crystal; symmetry; system; functional; remark; calculated smallest direct gap [eV]
Mo2N3; Cm; (010) surface, 17.1 Å film; HISS; doubtful: the gap is so narrow that the bands may be crossed or inverted; 0.403